DFT results

* the transition state of the gas-phase protolysis HfI4 + H2O2 → Hf(OOH)I3 + HI, singlet path: ωB97X-D3(BJ) r(Hf–I) for the bond being broken 3.02 angstrom, breaking-bond Hf-I MBO 0.47, r(H–O) for the bond being broken 1.50 angstrom, breaking-bond H-O MBO 0.19, bond-forming Hf···O distance 2.13 angstrom, Mayer bond index for the forming Hf-O bond 0.97